First-principles data

Calculations on interstitial O in xenotime-type ScPO4 (in the growth that favours it most) with r2SCAN with HSE06 band edges (remark: further charges may be stable) yield a formation energy with Fermi level in mid gap of 4.05 eV.